Relaxed structures from a DFT study of these cases:
- bis(cyclopentadienyl)ruthenium adsorbed on hydroxylated rutile SnO2(110), with 4.7 terminal OH and 4.7 bridging OH per nm²
- the reaction O-H* + RuCp2 → O-Ru(C5H5)* + CpH (RuCp2 = bis(cyclopentadienyl)ruthenium) on hydroxylated rutile SnO2(110), with 4.7 terminal OH and 4.7 bridging OH per nm²

They can include metastable forms and reference structures, such as a clean host or a free molecule. Learned potentials proposed many of the starting structures, and made any amorphous part.

A slab (C10H34O108RuSn48), relaxed in r2SCAN+rVV10 with the first 90 atoms held:
201
Lattice="11.7086 0 0 4.0184 10.9974 0 0 0 35" pbc="T T F"
H 0.828 0.143 6.003
H 3.453 1.976 6.006
H 6.062 3.806 6
H 8.692 5.643 6.003
H 11.317 7.475 6.007
H 13.927 9.304 6.001
O 2.922 1.295 6.444
O 5.537 3.125 6.444
O 8.164 4.962 6.444
O 10.786 6.794 6.445
O 13.402 8.622 6.445
O 4.319 10.459 6.444
H 6.565 1.755 6.693
H 9.187 3.588 6.692
H 11.807 5.422 6.694
H 2.718 7.256 6.695
H 5.341 9.089 6.694
H 7.963 10.921 6.693
O 7.095 1.01 7.107
O 9.716 2.843 7.107
O 12.337 4.676 7.109
O 3.249 6.51 7.108
O 5.871 8.343 7.108
O 8.492 10.176 7.108
O 9.669 0.12 8.24
O 12.29 1.953 8.241
O 3.202 3.786 8.242
O 5.824 5.618 8.24
O 8.445 7.452 8.241
O 11.066 9.284 8.242
Sn 2.659 1.777 8.392
Sn 5.279 3.61 8.392
Sn 7.901 5.443 8.391
Sn 10.522 7.275 8.392
Sn 13.143 9.109 8.392
Sn 4.056 10.942 8.392
Sn 8.5 1.793 8.464
Sn 11.122 3.626 8.466
Sn 2.034 5.459 8.466
Sn 4.655 7.292 8.465
Sn 7.277 9.125 8.466
Sn 9.898 10.958 8.466
O 4.719 1.633 8.638
O 7.339 3.466 8.635
O 9.961 5.299 8.638
O 12.582 7.132 8.638
O 3.494 8.965 8.635
O 6.116 10.798 8.637
O 7.262 0.776 9.745
O 9.883 2.609 9.745
O 12.504 4.442 9.746
O 3.417 6.274 9.746
O 6.038 8.107 9.745
O 8.659 9.94 9.746
O 11.658 0.071 10.449
O 2.571 1.904 10.45
O 5.192 3.738 10.449
O 7.813 5.57 10.449
O 10.434 7.403 10.45
O 13.056 9.236 10.45
Sn 1.314 0.911 11.747
O 5.114 1.058 11.712
Sn 3.936 2.744 11.747
O 7.735 2.891 11.712
Sn 6.556 4.577 11.747
O 10.356 4.724 11.713
Sn 9.178 6.41 11.747
O 12.977 6.557 11.713
Sn 11.799 8.243 11.747
O 3.89 8.39 11.713
Sn 14.42 10.076 11.748
O 6.511 10.223 11.714
Sn 7.173 0.904 11.802
Sn 9.794 2.737 11.802
Sn 12.415 4.57 11.802
Sn 3.328 6.403 11.802
Sn 5.949 8.236 11.802
Sn 8.57 10.069 11.802
O 9.226 0.759 11.857
O 11.847 2.592 11.857
O 2.76 4.425 11.858
O 5.381 6.258 11.858
O 8.002 8.091 11.858
O 10.623 9.924 11.857
O 2.657 1.782 13.054
O 5.278 3.615 13.054
O 7.899 5.448 13.054
O 10.52 7.28 13.054
O 13.141 9.114 13.054
O 4.054 10.947 13.054
O 7.122 0.977 13.849
O 9.743 2.81 13.849
O 12.365 4.642 13.849
O 3.278 6.475 13.85
O 8.52 10.141 13.85
O 5.899 8.308 13.85
O 9.642 0.165 15.047
O 12.262 1.997 15.046
O 3.175 3.831 15.047
O 5.796 5.664 15.045
O 8.418 7.497 15.046
O 11.039 9.33 15.047
Sn 11.695 0.02 15.101
Sn 2.606 1.852 15.099
Sn 5.228 3.686 15.097
Sn 7.849 5.519 15.096
Sn 10.471 7.352 15.097
Sn 13.092 9.185 15.1
Sn 5.844 0.014 15.156
O 4.665 1.699 15.193
Sn 8.466 1.846 15.155
O 7.287 3.532 15.193
Sn 11.087 3.679 15.155
O 9.908 5.365 15.195
Sn 13.708 5.512 15.155
O 12.53 7.198 15.192
Sn 4.621 7.345 15.156
O 3.443 9.031 15.194
Sn 7.242 9.177 15.156
O 6.063 10.863 15.194
O 7.212 0.851 16.454
O 9.832 2.683 16.456
O 12.453 4.515 16.453
O 3.366 6.352 16.457
O 5.986 8.182 16.459
O 8.607 10.013 16.455
O 11.607 0.144 17.162
O 2.514 1.978 17.157
O 5.138 3.817 17.153
O 7.757 5.65 17.154
O 10.382 7.481 17.155
O 13.007 9.311 17.159
O 5.063 1.123 18.255
O 7.686 2.954 18.269
O 10.306 4.785 18.269
O 12.921 6.619 18.263
O 3.84 8.453 18.281
O 6.463 10.286 18.275
Sn 1.281 0.96 18.441
Sn 3.9 2.793 18.429
Sn 6.523 4.626 18.429
Sn 9.147 6.457 18.426
Sn 11.765 8.294 18.436
Sn 14.385 10.126 18.442
Sn 7.122 0.978 18.51
Sn 9.745 2.809 18.513
Sn 12.367 4.641 18.508
Sn 3.273 6.478 18.512
Sn 5.898 8.31 18.516
Sn 8.522 10.144 18.51
O 9.198 0.803 18.673
O 11.821 2.634 18.669
O 2.734 4.467 18.661
O 5.353 6.3 18.687
O 7.979 8.132 18.676
O 10.599 9.967 18.659
O 2.687 1.747 19.796
O 5.311 3.567 19.784
O 7.929 5.408 19.785
O 10.546 7.243 19.792
O 13.17 9.073 19.798
O 4.082 10.909 19.802
H 3.221 1.007 20.211
H 5.84 2.815 20.193
H 8.452 4.666 20.21
H 11.075 6.501 20.209
H 13.697 8.323 20.209
H 4.608 10.163 20.22
O 6.845 1.46 20.461
O 9.485 3.294 20.466
O 12.11 5.123 20.461
O 2.983 6.934 20.464
O 5.667 8.819 20.462
O 8.305 10.662 20.457
H 6.285 0.786 20.878
H 8.965 2.606 20.906
H 11.599 4.429 20.901
H 2.42 6.257 20.87
H 5.281 8.101 20.984
H 7.853 9.967 20.955
H 7.934 7.681 21.165
H 5.022 5.55 21.364
C 8.096 7.594 22.227
H 6.623 3.656 22.431
C 5.224 5.406 22.413
H 9.484 5.843 22.379
C 8.912 6.616 22.871
C 6.067 4.402 22.979
H 6.836 9.246 23.071
C 7.512 8.419 23.238
H 3.986 7.002 23.375
C 4.671 6.175 23.483
Ru 6.846 6.366 23.512
C 8.832 6.833 24.281
C 6.036 4.55 24.401
C 7.969 7.949 24.508
C 5.173 5.646 24.712
H 9.336 6.257 25.041
H 6.568 3.939 25.114
H 7.705 8.362 25.469
H 4.941 6.01 25.701

A slab (C10H34O108RuSn48), relaxed in r2SCAN+rVV10 with the first 90 atoms held:
201
Lattice="11.7086 0 0 4.0184 10.9974 0 0 0 35" pbc="T T F"
H 0.828 0.143 6.003
H 3.453 1.976 6.006
H 6.062 3.806 6
H 8.692 5.643 6.003
H 11.317 7.475 6.007
H 13.927 9.304 6.001
O 2.922 1.295 6.444
O 5.537 3.125 6.444
O 8.164 4.962 6.444
O 10.786 6.794 6.445
O 13.402 8.622 6.445
O 4.319 10.459 6.444
H 6.565 1.755 6.693
H 9.187 3.588 6.692
H 11.807 5.422 6.694
H 2.718 7.256 6.695
H 5.341 9.089 6.694
H 7.963 10.921 6.693
O 7.095 1.01 7.107
O 9.716 2.843 7.107
O 12.337 4.676 7.109
O 3.249 6.51 7.108
O 5.871 8.343 7.108
O 8.492 10.176 7.108
O 9.669 0.12 8.24
O 12.29 1.953 8.241
O 3.202 3.786 8.242
O 5.824 5.618 8.24
O 8.445 7.452 8.241
O 11.066 9.284 8.242
Sn 2.659 1.777 8.392
Sn 5.279 3.61 8.392
Sn 7.901 5.443 8.391
Sn 10.522 7.275 8.392
Sn 13.143 9.109 8.392
Sn 4.056 10.942 8.392
Sn 8.5 1.793 8.464
Sn 11.122 3.626 8.466
Sn 2.034 5.459 8.466
Sn 4.655 7.292 8.465
Sn 7.277 9.125 8.466
Sn 9.898 10.958 8.466
O 4.719 1.633 8.638
O 7.339 3.466 8.635
O 9.961 5.299 8.638
O 12.582 7.132 8.638
O 3.494 8.965 8.635
O 6.116 10.798 8.637
O 7.262 0.776 9.745
O 9.883 2.609 9.745
O 12.504 4.442 9.746
O 3.417 6.274 9.746
O 6.038 8.107 9.745
O 8.659 9.94 9.746
O 11.658 0.071 10.449
O 2.571 1.904 10.45
O 5.192 3.738 10.449
O 7.813 5.57 10.449
O 10.434 7.403 10.45
O 13.056 9.236 10.45
Sn 1.314 0.911 11.747
O 5.114 1.058 11.712
Sn 3.936 2.744 11.747
O 7.735 2.891 11.712
Sn 6.556 4.577 11.747
O 10.356 4.724 11.713
Sn 9.178 6.41 11.747
O 12.977 6.557 11.713
Sn 11.799 8.243 11.747
O 3.89 8.39 11.713
Sn 14.42 10.076 11.748
O 6.511 10.223 11.714
Sn 7.173 0.904 11.802
Sn 9.794 2.737 11.802
Sn 12.415 4.57 11.802
Sn 3.328 6.403 11.802
Sn 5.949 8.236 11.802
Sn 8.57 10.069 11.802
O 9.226 0.759 11.857
O 11.847 2.592 11.857
O 2.76 4.425 11.858
O 5.381 6.258 11.858
O 8.002 8.091 11.858
O 10.623 9.924 11.857
O 2.657 1.782 13.054
O 5.278 3.615 13.054
O 7.899 5.448 13.054
O 10.52 7.28 13.054
O 13.141 9.114 13.054
O 4.054 10.947 13.054
O 7.123 0.977 13.849
O 9.743 2.809 13.849
O 12.365 4.643 13.849
O 3.276 6.476 13.849
O 5.898 8.309 13.848
O 8.52 10.141 13.849
O 9.641 0.166 15.046
O 12.264 1.999 15.045
O 3.175 3.831 15.044
O 5.795 5.663 15.046
O 8.418 7.498 15.045
O 11.038 9.329 15.043
Sn 11.695 0.021 15.098
Sn 2.608 1.853 15.1
Sn 5.228 3.686 15.1
Sn 7.849 5.52 15.098
Sn 10.471 7.352 15.099
Sn 13.091 9.185 15.098
Sn 5.845 0.013 15.153
O 4.667 1.699 15.194
Sn 8.465 1.847 15.158
O 7.287 3.532 15.191
Sn 11.087 3.68 15.154
O 9.908 5.366 15.193
Sn 13.708 5.512 15.156
O 12.529 7.198 15.193
Sn 4.62 7.345 15.154
O 3.442 9.032 15.193
Sn 7.242 9.179 15.155
O 6.064 10.864 15.191
O 7.208 0.845 16.455
O 9.836 2.682 16.452
O 12.453 4.517 16.456
O 3.364 6.35 16.455
O 5.987 8.18 16.45
O 8.61 10.019 16.456
O 11.607 0.152 17.154
O 2.523 1.981 17.16
O 5.134 3.812 17.158
O 7.76 5.651 17.154
O 10.381 7.484 17.158
O 12.998 9.313 17.154
O 7.682 2.957 18.231
O 5.067 1.122 18.294
O 10.305 4.789 18.268
O 12.926 6.62 18.271
O 3.84 8.453 18.262
O 6.452 10.285 18.251
Sn 1.279 0.964 18.436
Sn 3.901 2.796 18.445
Sn 6.523 4.628 18.43
Sn 9.143 6.461 18.436
Sn 11.766 8.293 18.436
Sn 14.389 10.126 18.426
Sn 7.125 0.98 18.512
Sn 9.74 2.812 18.507
Sn 12.364 4.644 18.512
Sn 3.278 6.476 18.512
Sn 5.898 8.309 18.505
Sn 8.514 10.143 18.511
O 9.202 0.799 18.658
O 11.817 2.637 18.671
O 2.732 4.469 18.673
O 5.355 6.302 18.661
O 7.974 8.133 18.661
O 10.596 9.97 18.692
O 2.687 1.736 19.8
O 5.312 3.582 19.798
O 7.93 5.406 19.793
O 10.548 7.247 19.796
O 13.177 9.078 19.785
O 4.081 10.908 19.794
H 3.211 0.97 20.194
H 5.86 2.842 20.203
H 8.465 4.652 20.194
H 11.077 6.503 20.215
H 13.703 8.337 20.213
H 4.612 10.162 20.203
O 6.951 1.569 20.44
O 9.442 3.275 20.456
O 12.1 5.129 20.462
O 3.028 6.969 20.461
O 5.641 8.791 20.456
O 8.194 10.594 20.454
H 8.827 2.619 20.824
H 11.583 4.444 20.908
H 2.507 6.29 20.913
H 5.107 8.112 20.893
H 7.624 9.918 20.852
H 6.645 0.911 21.088
H 10.647 9.623 21.262
H 12.911 10.951 21.921
H 4.648 1.639 22.119
C 11.099 9.674 22.24
C 12.294 10.376 22.594
H 6.892 2.959 22.85
C 5.105 1.632 23.097
C 10.604 9.026 23.412
C 6.291 2.328 23.487
H 9.717 8.414 23.468
Ru 6.602 0.181 23.751
C 12.536 10.16 23.984
C 4.612 0.927 24.236
H 3.728 0.31 24.263
C 11.492 9.325 24.49
H 13.365 10.554 24.552
C 6.531 2.052 24.867
C 5.492 1.187 25.331
H 7.351 2.432 25.456
H 11.395 8.98 25.508
H 5.391 0.798 26.332

A slab (C10H34O108RuSn48), relaxed in r2SCAN+rVV10 with the first 90 atoms held:
201
Lattice="11.7086 0 0 4.0184 10.9974 0 0 0 35" pbc="T T F"
H 0.828 0.143 6.003
H 3.453 1.976 6.006
H 6.062 3.806 6
H 8.692 5.643 6.003
H 11.317 7.475 6.007
H 13.927 9.304 6.001
O 2.922 1.295 6.444
O 5.537 3.125 6.444
O 8.164 4.962 6.444
O 10.786 6.794 6.445
O 13.402 8.622 6.445
O 4.319 10.459 6.444
H 6.565 1.755 6.693
H 9.187 3.588 6.692
H 11.807 5.422 6.694
H 2.718 7.256 6.695
H 5.341 9.089 6.694
H 7.963 10.921 6.693
O 7.095 1.01 7.107
O 9.716 2.843 7.107
O 12.337 4.676 7.109
O 3.249 6.51 7.108
O 5.871 8.343 7.108
O 8.492 10.176 7.108
O 9.669 0.12 8.24
O 12.29 1.953 8.241
O 3.202 3.786 8.242
O 5.824 5.618 8.24
O 8.445 7.452 8.241
O 11.066 9.284 8.242
Sn 2.659 1.777 8.392
Sn 5.279 3.61 8.392
Sn 7.901 5.443 8.391
Sn 10.522 7.275 8.392
Sn 13.143 9.109 8.392
Sn 4.056 10.942 8.392
Sn 8.5 1.793 8.464
Sn 11.122 3.626 8.466
Sn 2.034 5.459 8.466
Sn 4.655 7.292 8.465
Sn 7.277 9.125 8.466
Sn 9.898 10.958 8.466
O 4.719 1.633 8.638
O 7.339 3.466 8.635
O 9.961 5.299 8.638
O 12.582 7.132 8.638
O 3.494 8.965 8.635
O 6.116 10.798 8.637
O 7.262 0.776 9.745
O 9.883 2.609 9.745
O 12.504 4.442 9.746
O 3.417 6.274 9.746
O 6.038 8.107 9.745
O 8.659 9.94 9.746
O 11.658 0.071 10.449
O 2.571 1.904 10.45
O 5.192 3.738 10.449
O 7.813 5.57 10.449
O 10.434 7.403 10.45
O 13.056 9.236 10.45
Sn 1.314 0.911 11.747
O 5.114 1.058 11.712
Sn 3.936 2.744 11.747
O 7.735 2.891 11.712
Sn 6.556 4.577 11.747
O 10.356 4.724 11.713
Sn 9.178 6.41 11.747
O 12.977 6.557 11.713
Sn 11.799 8.243 11.747
O 3.89 8.39 11.713
Sn 14.42 10.076 11.748
O 6.511 10.223 11.714
Sn 7.173 0.904 11.802
Sn 9.794 2.737 11.802
Sn 12.415 4.57 11.802
Sn 3.328 6.403 11.802
Sn 5.949 8.236 11.802
Sn 8.57 10.069 11.802
O 9.226 0.759 11.857
O 11.847 2.592 11.857
O 2.76 4.425 11.858
O 5.381 6.258 11.858
O 8.002 8.091 11.858
O 10.623 9.924 11.857
O 2.657 1.782 13.054
O 5.278 3.615 13.054
O 7.899 5.448 13.054
O 10.52 7.28 13.054
O 13.141 9.114 13.054
O 4.054 10.947 13.054
O 7.122 0.977 13.849
O 9.743 2.81 13.848
O 12.366 4.643 13.848
O 3.278 6.475 13.85
O 5.899 8.307 13.85
O 8.52 10.14 13.849
O 9.641 0.165 15.045
O 12.262 1.997 15.046
O 3.176 3.831 15.047
O 5.796 5.662 15.046
O 8.418 7.496 15.048
O 11.04 9.33 15.046
Sn 11.694 0.019 15.1
Sn 2.607 1.853 15.098
Sn 5.228 3.685 15.099
Sn 7.849 5.518 15.097
Sn 10.471 7.352 15.098
Sn 13.093 9.184 15.101
Sn 5.845 0.013 15.155
O 4.666 1.699 15.193
Sn 8.465 1.845 15.154
O 7.287 3.532 15.195
Sn 11.087 3.679 15.153
O 9.908 5.365 15.194
Sn 13.709 5.513 15.156
O 12.53 7.198 15.192
Sn 4.621 7.344 15.156
O 3.443 9.03 15.194
Sn 7.241 9.178 15.157
O 6.063 10.863 15.191
O 7.21 0.853 16.456
O 9.829 2.684 16.453
O 12.452 4.516 16.45
O 3.367 6.352 16.459
O 5.986 8.179 16.456
O 8.611 10.013 16.453
O 11.602 0.144 17.158
O 2.519 1.981 17.154
O 5.141 3.812 17.158
O 7.76 5.643 17.155
O 10.385 7.48 17.156
O 13.006 9.311 17.161
O 6.461 10.288 18.242
O 5.063 1.122 18.269
O 7.686 2.953 18.285
O 10.305 4.785 18.266
O 12.921 6.618 18.261
O 3.843 8.452 18.287
Sn 1.281 0.96 18.432
Sn 3.899 2.793 18.435
Sn 6.523 4.626 18.43
Sn 9.147 6.459 18.426
Sn 11.766 8.293 18.439
Sn 14.387 10.126 18.444
Sn 7.122 0.975 18.512
Sn 9.748 2.807 18.508
Sn 12.366 4.642 18.504
Sn 3.276 6.477 18.517
Sn 5.9 8.313 18.513
Sn 8.518 10.141 18.509
O 9.197 0.801 18.672
O 11.825 2.635 18.654
O 2.734 4.466 18.66
O 5.358 6.303 18.687
O 7.977 8.128 18.664
O 10.595 9.965 18.668
O 2.687 1.741 19.794
O 5.304 3.583 19.799
O 7.93 5.41 19.789
O 10.545 7.238 19.798
O 13.171 9.07 19.8
O 4.082 10.917 19.795
H 3.22 0.992 20.201
H 5.829 2.836 20.212
H 8.448 4.675 20.225
H 11.076 6.491 20.206
H 13.699 8.319 20.21
H 4.617 10.175 20.215
O 5.692 8.886 20.445
O 6.842 1.437 20.467
O 9.524 3.285 20.463
O 12.104 5.114 20.458
O 2.973 6.926 20.464
O 8.239 10.61 20.459
H 6.297 0.752 20.883
H 9.053 2.579 20.926
H 11.568 4.425 20.879
H 2.398 6.253 20.859
H 7.643 9.954 20.853
H 5.368 8.181 21.023
H 5.642 5.738 21.363
H 7.938 7.115 21.762
C 5.939 6.238 22.273
H 7.308 2.741 22.418
C 7.155 6.964 22.49
H 9.576 4.127 22.894
C 7.58 3.223 23.347
C 5.176 6.288 23.481
C 8.781 3.954 23.604
H 4.207 5.837 23.633
C 7.139 7.457 23.83
Ru 7.071 5.278 23.855
H 7.915 8.044 24.297
C 5.919 7.036 24.443
C 6.797 3.229 24.543
H 5.834 2.759 24.67
C 8.739 4.412 24.957
C 7.513 3.963 25.537
H 9.5 4.993 25.453
H 5.611 7.25 25.455
H 7.186 4.146 26.549

A slab (C10H34O108RuSn48), relaxed in r2SCAN+rVV10 with the first 90 atoms held:
201
Lattice="11.7086 0 0 4.0184 10.9974 0 0 0 35" pbc="T T F"
H 0.828 0.143 6.003
H 3.453 1.976 6.006
H 6.062 3.806 6
H 8.692 5.643 6.003
H 11.317 7.475 6.007
H 13.927 9.304 6.001
O 2.922 1.295 6.444
O 5.537 3.125 6.444
O 8.164 4.962 6.444
O 10.786 6.794 6.445
O 13.402 8.622 6.445
O 4.319 10.459 6.444
H 6.565 1.755 6.693
H 9.187 3.588 6.692
H 11.807 5.422 6.694
H 2.718 7.256 6.695
H 5.341 9.089 6.694
H 7.963 10.921 6.693
O 7.095 1.01 7.107
O 9.716 2.843 7.107
O 12.337 4.676 7.109
O 3.249 6.51 7.108
O 5.871 8.343 7.108
O 8.492 10.176 7.108
O 9.669 0.12 8.24
O 12.29 1.953 8.241
O 3.202 3.786 8.242
O 5.824 5.618 8.24
O 8.445 7.452 8.241
O 11.066 9.284 8.242
Sn 2.659 1.777 8.392
Sn 5.279 3.61 8.392
Sn 7.901 5.443 8.391
Sn 10.522 7.275 8.392
Sn 13.143 9.109 8.392
Sn 4.056 10.942 8.392
Sn 8.5 1.793 8.464
Sn 11.122 3.626 8.466
Sn 2.034 5.459 8.466
Sn 4.655 7.292 8.465
Sn 7.277 9.125 8.466
Sn 9.898 10.958 8.466
O 4.719 1.633 8.638
O 7.339 3.466 8.635
O 9.961 5.299 8.638
O 12.582 7.132 8.638
O 3.494 8.965 8.635
O 6.116 10.798 8.637
O 7.262 0.776 9.745
O 9.883 2.609 9.745
O 12.504 4.442 9.746
O 3.417 6.274 9.746
O 6.038 8.107 9.745
O 8.659 9.94 9.746
O 11.658 0.071 10.449
O 2.571 1.904 10.45
O 5.192 3.738 10.449
O 7.813 5.57 10.449
O 10.434 7.403 10.45
O 13.056 9.236 10.45
Sn 1.314 0.911 11.747
O 5.114 1.058 11.712
Sn 3.936 2.744 11.747
O 7.735 2.891 11.712
Sn 6.556 4.577 11.747
O 10.356 4.724 11.713
Sn 9.178 6.41 11.747
O 12.977 6.557 11.713
Sn 11.799 8.243 11.747
O 3.89 8.39 11.713
Sn 14.42 10.076 11.748
O 6.511 10.223 11.714
Sn 7.173 0.904 11.802
Sn 9.794 2.737 11.802
Sn 12.415 4.57 11.802
Sn 3.328 6.403 11.802
Sn 5.949 8.236 11.802
Sn 8.57 10.069 11.802
O 9.226 0.759 11.857
O 11.847 2.592 11.857
O 2.76 4.425 11.858
O 5.381 6.258 11.858
O 8.002 8.091 11.858
O 10.623 9.924 11.857
O 2.657 1.782 13.054
O 5.278 3.615 13.054
O 7.899 5.448 13.054
O 10.52 7.28 13.054
O 13.141 9.114 13.054
O 4.054 10.947 13.054
O 7.123 0.976 13.848
O 9.745 2.81 13.848
O 12.365 4.643 13.849
O 3.277 6.476 13.848
O 5.899 8.309 13.849
O 8.519 10.14 13.849
O 9.642 0.166 15.043
O 12.264 1.998 15.044
O 3.175 3.831 15.044
O 5.796 5.664 15.046
O 8.418 7.498 15.045
O 11.038 9.329 15.042
Sn 11.695 0.021 15.099
Sn 2.608 1.853 15.101
Sn 5.228 3.686 15.1
Sn 7.849 5.52 15.099
Sn 10.47 7.351 15.099
Sn 13.091 9.185 15.097
Sn 5.843 0.012 15.152
O 4.667 1.699 15.192
Sn 8.466 1.848 15.154
O 7.287 3.532 15.189
Sn 11.088 3.679 15.155
O 9.908 5.365 15.192
Sn 13.708 5.512 15.155
O 12.529 7.198 15.192
Sn 4.621 7.345 15.154
O 3.442 9.031 15.191
Sn 7.242 9.179 15.159
O 6.064 10.864 15.191
O 7.211 0.845 16.449
O 9.835 2.681 16.452
O 12.453 4.517 16.454
O 3.365 6.35 16.453
O 5.987 8.182 16.453
O 8.61 10.017 16.459
O 11.608 0.149 17.155
O 2.52 1.982 17.159
O 5.136 3.812 17.157
O 7.76 5.652 17.156
O 10.38 7.482 17.158
O 12.999 9.314 17.153
O 7.685 2.958 18.232
O 5.066 1.122 18.279
O 10.303 4.789 18.266
O 12.926 6.619 18.268
O 3.839 8.452 18.262
O 6.456 10.286 18.26
Sn 1.28 0.964 18.438
Sn 3.902 2.795 18.442
Sn 6.523 4.627 18.431
Sn 9.143 6.462 18.438
Sn 11.765 8.292 18.432
Sn 14.389 10.124 18.426
Sn 7.124 0.978 18.499
Sn 9.739 2.812 18.509
Sn 12.364 4.643 18.511
Sn 3.278 6.475 18.511
Sn 5.898 8.31 18.509
Sn 8.519 10.145 18.52
O 9.203 0.799 18.663
O 11.817 2.635 18.664
O 2.732 4.468 18.668
O 5.355 6.302 18.662
O 7.975 8.134 18.665
O 10.599 9.97 18.686
O 2.688 1.74 19.799
O 5.308 3.583 19.795
O 7.931 5.403 19.795
O 10.551 7.246 19.798
O 13.173 9.074 19.782
O 4.077 10.913 19.795
H 3.218 0.984 20.203
H 5.848 2.835 20.199
H 8.47 4.654 20.196
H 11.081 6.497 20.207
H 13.702 8.336 20.211
H 4.606 10.168 20.211
O 6.926 1.57 20.414
O 9.473 3.291 20.461
O 12.096 5.122 20.46
O 3.026 6.967 20.458
O 5.638 8.796 20.458
O 8.216 10.604 20.467
H 8.909 2.628 20.891
H 11.56 4.442 20.893
H 2.51 6.286 20.913
H 5.108 8.117 20.901
H 7.643 9.931 20.865
H 6.696 0.903 21.076
H 9.402 0.466 21.407
H 11.312 9.823 21.814
H 7.262 3.464 22.303
C 9.102 0.043 22.353
C 12.003 10.176 22.568
H 5.162 1.798 22.653
C 7.007 2.948 23.216
C 5.895 2.068 23.399
C 9.778 0.21 23.599
H 10.664 0.804 23.761
Ru 7.74 0.97 23.798
C 11.989 9.809 23.948
H 11.27 9.159 24.423
C 7.701 3.05 24.459
H 8.582 3.643 24.644
C 13.098 10.445 24.586
C 5.902 1.629 24.759
H 5.189 0.959 25.212
C 7.018 2.236 25.414
H 13.361 10.363 25.629
H 7.295 2.102 26.448
